First-principles data

Compound; System; Method; Remark; Reactant adsorption energy (negative if bound) [eV]; Final-state energy with the by-product desorbed, referenced to the isolated reactants [eV]; E_rxn at the preferred site among those considered (non-interacting reactants to non-interacting products) [eV]; Reaction energy from isolated reactants to adsorbed products (before desorption) [eV]; E_des of the gas-phase product [eV]
α-cristobalite SiO2(101) with a single-silanol density of 4.9 nm⁻²; "reaction Si-O-H* + InMe3 → Si-O-InMe2* + CH4 (next cycle's ligand exchange; following O-H* + SiCl4 → O-SiCl3* + HCl and then O-SiCl3* + H2O → O-SiCl2(OH)* + HCl and then O-SiCl2(OH)* + H2O → O-SiCl(OH)2* + HCl and then O-SiCl(OH)2* + H2O → O-Si(OH)3* + HCl; the grafted Si is bonded to one O of the surface), periodic cell with a 1.63 nm² cross section"; RPBE//r²SCAN+rVV10; not checked against measurements; 0.07; -0.78; -1.15; -0.77; -0.01